Formula & Space group & Case & observed & Method & Result \\
\hline
Cu2InAlSe2S2 & P1 & - & - & r2SCAN & calculated smallest direct band-gap energy E_g,dir 0.92 eV \\
Na₂Sn₃O₇ & P1̄ & - & - & HSE06 & calculated smallest direct band-gap energy E_g,dir 4.06 eV \\
Ca₃AsN & Pnma & - & - & HSE06 & calculated smallest direct band-gap energy E_g,dir 1.71 eV; calculated band gap in the presence of spin-orbit coupling 1.67 eV \\
SrGeOSe₂ & P2₁2₁2₁ & - & band gap 3.16 eV (orthorhombic) & HSE06 & calculated smallest direct band-gap energy E_g,dir 3.73 eV \\
BiGe7O15F & P1 & no spin & - & HSE06 & calculated smallest direct band-gap energy E_g,dir 5.03 eV; ρ 3.98 g/cc \\
Si₅C₅H₂ & Cmc2₁ & - & - & HSE06 & calculated smallest direct band-gap energy E_g,dir 2.56 eV \\
Cs₂K₅SbTe₂ & I4/mmm & - & - & HSE06+D3 & calculated smallest direct band-gap energy E_g,dir 1.69 eV; calculated band gap in the presence of spin-orbit coupling 1.53 eV; ρ 3.46 g/cc; energy above the convex hull of competing phases 21 meV/atom \\
stillwellite-type BaBAsO₅ & - & - & - & HSE06 & calculated smallest direct band-gap energy E_g,dir 5.88 eV; ρ 4.56 g/cc; energy above the convex hull of competing phases -24 meV/atom \\